| Crystal | Symmetry | Functional | Remark | Mixing enthalpy with respect to P213 IrBiSe and P213 IrSbSe [meV per atom] |
|---|---|---|---|---|
| Ir4BiSb3Se4 | R3 | HSEsol | doubtful: it includes the strain energy of another functional's geometry | 4.642 |